First-principles data

Rh2NiInB in #10, Se substituting for B, 1 in 6 / PET-OMAD-S (machine-learned potential) / substitution energy E<sub>sub</sub>: 1.96 eV